Calculated properties

Q: What does HSE06 on r²SCAN geometries give for an O atom (bonded to 3 Zn; 3.39 Å from the defect) at an O vacancy holding two H (charge 0; as two H on metals; the missing O was bonded to 2 Ga and 1 Zn; nearest metals Zn at 1.8 Å, Ga at 2.0 Å, Ga at 2.2 Å, In at 3.6 Å and Zn at 3.7 Å) in amorphous InGaZnO4 quenched at 270 K/ps (remark: such values missed their lab check; a learned potential made the glass; includes a lasting rearrangement of the glass)?
A: The quadrupole coupling C_Q of ¹⁷O is 5.97 MHz.